Calculated properties

When Ag2Cd2Ga2TeSe5 [P1] is calculated with r2SCAN, the energy of mixing from AgCdGaTe3 and AgCdGaSe3 in the Cc structure is -1.889 meV/atom.
We ran LDA on AgCdGaTe2Se [Cc] (remark: doubtful: it includes the strain energy of another functional's geometry) and found that its energy of mixing from AgCdGaTe3 and AgCdGaSe3 in the Cc structure is -2.476 meV/atom.